With PBEsol ΔSCF on r2SCAN+rVV10 geometries, we obtain for a C atom (bonded to 3 H and C) of intact adsorbed Pt(MeCp)Me3 on hydroxylated monoclinic ZrO2(-111), with 4.5 bridging OH per nm² (coverage 0.75 per nm²) (remark: not checked against measurements) a core-level C 1s binding-energy shift (relative to C bonded to 3 H and C in gaseous Pt(MeCp)Me3) of -0.91 eV.
With PBEsol ΔSCF on r2SCAN+rVV10 geometries, we obtain for a Hf atom (bonded to 4 N, and to N of the surface) of intact adsorbed Hf(NMe2)4 on a-Si3N4 whose surface holds 4.3 F and 4.3 NH per nm² (at a coverage of 0.86/nm²) (remark: its lab check passed, but had no case like this; one small patch, and a learned potential made the glass; the surface is metastable, as it has a lower form; its calibration, in a metal, may not carry over; less sure for a transition metal in a compound) a binding energy E_b of the hafnium 4f7/2 level with respect to the vacuum level of the surface without adsorbates (calibrated to one measured line) of 20.40 eV.
With PBEsol at r2SCAN's lattice, we obtain for the P_Si defect in disilicon dinitride oxide (Cmc2_1, No. 36) (q = -1, point group C1) a phosphorus–oxygen bond distance in the defect center of 1.618 angstrom.
With DD-r2SCAN + one-dimensional multiphonon theory with HSE06 coupling, we obtain for the (V_O + Y_Zr) complex in ordered Hf0.5Zr0.5O2 (Pc, No. 7) (O position, neighbour shell 1 Hf + 2 Zr averaging 2.11 Å, spin moment 1 μB at q = +2, 0 μB at q = +1) (remark: the host also self-traps holes; from an extrapolated curve; such values missed their lab check badly, and real capture can be far faster) a direct multiphonon-emission cross section for valence-band hole capture at 300 K, q = +1 of 2.5e-16 cm².
With r2SCAN on HSE06 geometries, we obtain for the Pt_Si defect in 4H-silicon carbide (4H polytype, charge +1, spin 1/2, on the hexagonal site of Si, about Cs symmetry, nucleus: C with 4 Si at 1.88 to 1.89 Å, 4.79 Å from the atom with the most spin) (remark: in a test radical the isotropic part was over 25% off the all-electron value) an isotropic HFCC for ¹³C of 12.4 MHz and a ¹³C anisotropic hyperfine parameter b (A∥ = a + 2b) of 2.45 MHz.
With optB86b-vdW on r2SCAN geometries, we obtain for the Cd_i defect in tantalum hemicarbide (P-3m1, No. 164) (remark: not checked against measurements; it pushes an atom of C off its site) an E_sol(Cd) vs. bulk Cd of 8.09 eV.
With transition-state theory on RPBE//r2SCAN+rVV10, we obtain for the reaction SiMe3* → SiMe2* + Me* (further dissociation; following SiMe3(NMe2) → SiMe3* + NMe2*; the grafted Si is bonded to one Rh of the surface) on adsorbate-free Rh(111) (in-plane supercell area 0.99 nm²) (remark: not checked against measurements; its electronic state is in doubt; r2SCAN+rVV10's magnetism here may be an artefact) a log k (base 10, s⁻¹), 100 °C of 7.6, a log k (base 10, s⁻¹), 200 °C of 8.5, a log k (base 10, s⁻¹), 300 °C of 9.2 and a log k (base 10, s⁻¹), 400 °C of 9.6.
With harmonic transition-state theory on rev-vdW-DF2, we obtain for the dissociation of adsorbed CHNH2 into adsorbed NH2 and CH on the Al-terminated Ni2Al3(10-11) surface (remark: this method missed its lab check on barriers) a log10 of the forward rate constant in s⁻¹ at 200 °C of 5.3, a log10 of the forward rate constant in s⁻¹ at 300 °C of 6.8, a log10 of the forward rate constant in s⁻¹ at 400 °C of 7.9 and a log10 of the backward rate constant in site⁻¹ s⁻¹ at 300 °C and unit coverages of -12.1.